DFT results

[derived from r2SCAN and from the RPA on formation and cohesion (on PBE's orbitals)] hexagonal VB2: random-phase approximation (RPA) correction to the energy of formation = 0.05 eV per atom